bare Ru(0001), reaction Ru(tmm)(CO)3 → Ru(tmm)(CO)3* (between the inhibitors; Ru(tmm)(CO)3 = tricarbonyl(trimethylenemethane)ruthenium) at a full inhibitor layer of (dimethylamino)dimethyl(octyl)silane (bound by SiMe2(nOct)(NMe2) → SiC12H28N* + ½ H2; 1.9 per nm²), less one molecule per cell,, 1.57 nm² cell, gas at 10 Pa
functional: transition-state theory on r2SCAN+rVV10
remark: not checked against measurements; from a constrained structure, not a true saddle; the reference layer relaxed to a lower form; the top may be a constrained point on the way into the layer; with estimated vibrations
log10 of the net rate per site in s⁻¹ at 150 °C, ignoring competing reactions: 4.1
log10 of the net rate per site in s⁻¹ at 250 °C, ignoring competing reactions: 3.5
log10 of the net rate per site in s⁻¹ at 350 °C, ignoring competing reactions: 2.9

a-Al2O3 (7.2 OH/nm²), reaction [C6H5N]H* + MoO2(acac)2 → [C6H5N]MoO2(acac)* + Hacac (MoO2(acac)2 = bis(acetylacetonato)dioxomolybdenum) at a full inhibitor layer of aniline (bound by aniline + OH* → C6H6N* + H2O; 4.5 per nm²), 1.11 nm² cell, gas at 10 Pa
functional: transition-state theory on rev-vdW-DF2//r2SCAN+rVV10
remark: not checked against measurements; crowded by its periodic images; from a constrained structure, not a true saddle; one patch of a glass that a learned potential made; the final products' energy is unknown; the slab has a lower form; with estimated vibrations
log10 of the net rate per site in s⁻¹ at 150 °C, ignoring competing reactions: -53.6
log10 of the net rate per site in s⁻¹ at 250 °C, ignoring competing reactions: -44.2
log10 of the net rate per site in s⁻¹ at 350 °C, ignoring competing reactions: -37.9

bare Cu(111), reaction Hf(NMe2)4 → Hf(NMe2)3* + NMe2* (Hf(NMe2)4 = tetrakis(dimethylamido)hafnium) at a full inhibitor layer of butyltrihydroxysilane (bound by Si(nBu)(OH)3 → SiC4H11O3* + ½ H2; 5.4 per nm²), less one molecule per cell,, 1.48 nm² cell, gas at 10 Pa
functional: transition-state theory on r2SCAN+rVV10
remark: not checked against measurements; a surface atom is drawn up, over an unknown barrier; from a constrained structure, not a true saddle; the final products' energy is unknown; the inhibitors move aside, over an unknown barrier; the reference layer relaxed to a lower form; with estimated vibrations
log10 of the net rate per site in s⁻¹ at 150 °C, ignoring competing reactions: -49.8
log10 of the net rate per site in s⁻¹ at 250 °C, ignoring competing reactions: -41.3
log10 of the net rate per site in s⁻¹ at 350 °C, ignoring competing reactions: -35.5

α-cristobalite SiO2(101) with 4.9 OCH3 per nm², reaction OMe* + RuO4 → RuO4(OMe)* (bound by one of its O in the place of that OMe), 1.63 nm² cell, gas at 10 Pa
functional: transition-state theory on optB88-vdW//r2SCAN+rVV10
remark: r2SCAN+rVV10 missed its lab check on sticking probabilities; the product can fall back, so it assumes a further step that takes 1 s; with estimated vibrations
log10 of the net rate per site in s⁻¹ at 150 °C, ignoring competing reactions: -21.0
log10 of the net rate per site in s⁻¹ at 250 °C, ignoring competing reactions: -19.6
log10 of the net rate per site in s⁻¹ at 350 °C, ignoring competing reactions: -18.6
log10 of the net rate per site in s⁻¹ at 450 °C, ignoring competing reactions: -17.9

OH- and H-passivated Si(100)-(2×1) with one of each on every dimer and the OH groups lined up on a single side of the row, reaction Ru(tmm)(CO)3 → Ru(tmm)(CO)2* + CO (Ru(tmm)(CO)3 = tricarbonyl(trimethylenemethane)ruthenium), 1.18 nm² cell, gas at 10 Pa
functional: transition-state theory on r2SCAN+rVV10
remark: this method missed its lab check on sticking probabilities
log10 of the net rate per site in s⁻¹ at 150 °C, ignoring competing reactions: -14.9
log10 of the net rate per site in s⁻¹ at 250 °C, ignoring competing reactions: -12.1
log10 of the net rate per site in s⁻¹ at 350 °C, ignoring competing reactions: -10.2
log10 of the net rate per site in s⁻¹ at 450 °C, ignoring competing reactions: -8.8

clean TiN(100), reaction MoO2Cl2 → MoO2Cl* + Cl* at a full inhibitor layer of CF3C2H4SH (bound by CF3C2H4SH → C3H4SF3* + ½ H2; 5.6 per nm²), 1.78 nm² cell, gas at 10 Pa
functional: transition-state theory on r2SCAN+rVV10
remark: not checked against measurements; from a constrained structure, not a true saddle; its electronic state is in doubt; the final products' energy is unknown; the top may be a constrained point on the way into the layer; with estimated vibrations
log10 of the net rate per site in s⁻¹ at 250 °C, ignoring competing reactions: -33.3
log10 of the net rate per site in s⁻¹ at 400 °C, ignoring competing reactions: -26.3
log10 of the net rate per site in s⁻¹ at 550 °C, ignoring competing reactions: -21.8

a-HfO2 (6.7 OH/nm²), reaction MoO2Cl2 → MoO2Cl* + Cl* at a full inhibitor layer of bis(dimethylamino)dimethylsilane (bound by SiMe2(NMe2)2 + H* → SiC4H12N* + C2H7N; 1.7 per nm²), less one molecule per cell,, 1.19 nm² cell, gas at 10 Pa
functional: transition-state theory on rev-vdW-DF2//r2SCAN+rVV10
remark: not checked against measurements; from a constrained structure, not a true saddle; in the adsorbed product the ligand only bridges to the surface; no saddle was found; one patch of a glass that a learned potential made; the product can fall back, so it assumes a further step that takes 1 s; with estimated vibrations
log10 of the net rate per site in s⁻¹ at 250 °C, ignoring competing reactions: -2.8
log10 of the net rate per site in s⁻¹ at 400 °C, ignoring competing reactions: -5.2
log10 of the net rate per site in s⁻¹ at 550 °C, ignoring competing reactions: -6.8

clean (110) surface of tungsten, reaction MoF6 → MoF5* + F* at a full inhibitor layer of butanethiol (bound by BuSH → C4H9S* + ½ H2; 6.1 per nm²), less one molecule per cell,, 1.48 nm² cell, gas at 10 Pa
functional: transition-state theory on r2SCAN+rVV10
remark: not checked against measurements; an unconfirmed saddle; the inhibitors move aside, over an unknown barrier; the product can fall back, so it assumes a further step that takes 1 s; the reference layer relaxed to a lower form; with estimated vibrations
log10 of the net rate per site in s⁻¹ at 250 °C, ignoring competing reactions: 4.2
log10 of the net rate per site in s⁻¹ at 400 °C, ignoring competing reactions: 4.0
log10 of the net rate per site in s⁻¹ at 550 °C, ignoring competing reactions: 3.5

clean (110) surface of molybdenum, reaction Al(iBu)3 → Al(iBu)2* + iBu* (Al(iBu)3 = triisobutylaluminium) at a full inhibitor layer of aniline (bound by aniline → C6H6N* + ½ H2; 2.6 per nm²), less one molecule per cell,, 1.54 nm² cell, gas at 10 Pa
functional: transition-state theory on r2SCAN+rVV10
remark: not checked against measurements; the product can fall back, so it assumes a further step that takes 1 s; with estimated vibrations
log10 of the net rate per site in s⁻¹ at 150 °C, ignoring competing reactions: 2.4
log10 of the net rate per site in s⁻¹ at 250 °C, ignoring competing reactions: 1.9
log10 of the net rate per site in s⁻¹ at 350 °C, ignoring competing reactions: 0.6

Mo native oxide, modeled as a-MoO3 with 4.1 OH/nm², reaction [C4H10O3P]* + Ru(tmm)(CO)3 → [C4H10O3P]Ru(tmm)(CO)2* + CO (Ru(tmm)(CO)3 = tricarbonyl(trimethylenemethane)ruthenium) at a full inhibitor layer of butylphosphonic acid (bound by BuPO3H2 + OH* → PC4H10O3* + H2O; 3.4 per nm²), 1.46 nm² cell, gas at 10 Pa
functional: transition-state theory on rev-vdW-DF2//r2SCAN+rVV10
remark: not checked against measurements; an unconfirmed saddle; one patch of a glass that a learned potential made; with estimated vibrations
log10 of the net rate per site in s⁻¹ at 150 °C, ignoring competing reactions: -17.3
log10 of the net rate per site in s⁻¹ at 250 °C, ignoring competing reactions: -13.9
log10 of the net rate per site in s⁻¹ at 350 °C, ignoring competing reactions: -11.6

Cu2O(100) with 5.6 bridging OH per nm² (a model of copper's native oxide), reaction O-[C4H12NSi]* + HfCl4 → O-HfCl3* + [C4H12NSi]Cl at a full inhibitor layer of bis(dimethylamino)dimethylsilane (bound by SiMe2(NMe2)2 + H* → SiC4H12N* + C2H7N; 1.4 per nm²), less one molecule per cell,, 1.43 nm² cell, gas at 10 Pa
functional: transition-state theory on optB88-vdW//r2SCAN+rVV10
remark: not checked against measurements; with estimated vibrations
log10 of the net rate per site in s⁻¹ at 150 °C, ignoring competing reactions: -11.4
log10 of the net rate per site in s⁻¹ at 250 °C, ignoring competing reactions: -6.8
log10 of the net rate per site in s⁻¹ at 350 °C, ignoring competing reactions: -3.8

GaN(0001) surface terminated by OH on three quarters of the top Ga and by H2O on the remaining quarter, reaction O-H* + MoO2Cl2 → O-MoOCl2(OH)*, 1.05 nm² cell, gas at 10 Pa
functional: transition-state theory on rev-vdW-DF2//r2SCAN+rVV10
remark: this method missed its lab check on sticking probabilities; includes a rearrangement of the surface; other bonds change too; the polar slab has an unscreened field; the product can fall back, so it assumes a further step that takes 1 s; the slab has a lower form; with estimated vibrations
log10 of the net rate per site in s⁻¹ at 150 °C, ignoring competing reactions: -7.1
log10 of the net rate per site in s⁻¹ at 250 °C, ignoring competing reactions: -8.8
log10 of the net rate per site in s⁻¹ at 350 °C, ignoring competing reactions: -10.0
log10 of the net rate per site in s⁻¹ at 450 °C, ignoring competing reactions: -10.8